crystal, space group, system, theory, result
Ca5Ga2In, Fmmm, "neutral interstitial Ca, 32-atom cell, μi = μi(pure element)", DFT (PBEsol), defect formation energy 0.79 eV
O16Sn3TiZr4, Pmm2, -, rigid-ion Morse (force field), "G_VRH 114.7 GPa; E_Hill 296.9 GPa; maximum zone-centre phonon frequency ω_max of the modelled cell 952.1 cm^-1; ν_VRH 0.294; polycrystalline longitudinal sound velocity 8.239 km s⁻¹; speed of sound (shear waves, polycrystal) 4.449 km s⁻¹"
CNb2Sb, R-3m, -, DFT-LDA, electronic density of states near the Fermi level (within about 0.2 eV) 0.703 states/eV per atom; mean magnitude of the group velocity on the Fermi surface 4.084 10⁵ m/s
AgInTe2, I-42d, "Sc-for-Ag substitution, 1 of 8 replaced", PET-OMAD-S+D3(BJ) (machine-learned potential), substitution energy E_sub -1.00 eV
Ti2VSi2Ge, Cmmm, "(010) surface, 12.8 Å film", hybrid DFT (HSE06), electronic density of states near the Fermi level (within about 0.2 eV) 0.387 states/eV per atom
ScBN2, P3m1, "(11-20) surface, 9.1 Å film", HLE17, conduction band minimum below the vacuum level 1.81 eV
AlNi5(10-10) surface, P-62m, 14.9-Å-thick slab, DFT (r2SCAN), net spin moment 0.37 μB per atom
Nb4Ta3Zr, P4/mmm, "Ti-for-Zr substitution, 1 of 4 replaced", DFT (PBEsol), electronic density of states near the Fermi level (within about 0.4 eV) 1.461 states/eV per atom